First-principles data

r2SCAN+U gives LaYNi2O6 (space group R3) a formation energy of -2.46 eV/atom.